First-principles data

Compound & Symmetry & Method & C$_{44}$ [GPa] & ω$_{max}$(Γ) of the simulation cell [cm^-1] & Polycrystalline Poisson's ratio ν (Hill average) & Polycrystalline longitudinal sound velocity [km s⁻¹] & Transverse wave speed c$_T$ in a polycrystalline solid [km s⁻¹] & Θ$_D$ (elastic) [K] \\
\hline
hexagonal Hf$_3$Mn$_3$GaSb$_2$ & P$\bar{6}$2m, #189 & PET-OMat-S (machine-learned potential) & 10.32 & 235.0 & 0.460 & 3.711 & 1.016 & 129.1 \\